## Hf2Ta4Si3Ge [Amm2]
DFT (r2SCAN) results
mean distance from Ge to its 9 nearest neighbours: 2.687 Å

## Ir7NiSn3Ge [Cm]
DFT (r2SCAN) results
mean distance from Ge to its 9 nearest neighbours: 2.671 Å
mean distance from Sn to its 9 nearest neighbours: 2.725 Å

## Y3Ga2SnGe [Cm]
DFT (r2SCAN) results
mean distance from Ge to its 9 nearest neighbours: 3.039 Å
mean distance from Sn to its 9 nearest neighbours: 3.118 Å

## Sc3Mn2IrSn2Ge [Pm]
DFT (r2SCAN) results
mean distance from Ge to its 9 nearest neighbours: 2.777 Å
mean distance from Sn to its 9 nearest neighbours: 2.856 Å

## Nb2WSiGe [Pmc21]
DFT (r2SCAN) results
mean distance from Ge to its 9 nearest neighbours: 2.644 Å

## Ti2PdSiGe [Pmc21]
DFT (r2SCAN) results
mean distance from Ge to its 9 nearest neighbours: 2.612 Å

## Nb4W2Si3Ge [Amm2]
DFT (r2SCAN) results
mean distance from Ge to its 9 nearest neighbours: 2.641 Å

## Sc8SnGe3N2 [Amm2]
DFT (r2SCAN) results
mean distance from Ge to its 9 nearest neighbours: 2.968 Å